First-principles data

N_O defect in amorphous InGaZnO4, at an O site originally bonded to Ga at 1.86 Å, Zn at 1.97 Å, In at 2.21 Å / DD-PBE0 (remark: a learned potential made the glass; not checked against measurements, and a related check on crystals missed; one site in one model) / transition level ε(+/-) measured down from the CBM: 1.10 eV / transition level ε(+/-) measured from the VBM: 2.50 eV
molecular O2 at an interstitial site in a-In-Ga-O (In:Ga atomic ratio 1:2), mean over sites beside voids / HISS (remark: a learned potential made the glass; not checked against measurements, and a related check on crystals missed) / transition level ε(0/2-) measured down from the CBM: 1.21 eV / transition level ε(0/-) measured down from the CBM: 1.37 eV / transition level ε(-/2-) measured down from the CBM: 1.06 eV
vacant O site in amorphous In–Ga–Zn oxide (In:Ga:Zn = 1:3:2), 168-atom sample no. 4 / HSE06 (relaxed in HSE06) (remark: a learned potential made the glass; not checked against measurements; the RPA puts such levels lower in energy; corrected for the glass's own relaxation) / +2/0 transition level depth below the conduction band edge, from the global-minimum site of each charge state: 0.17 eV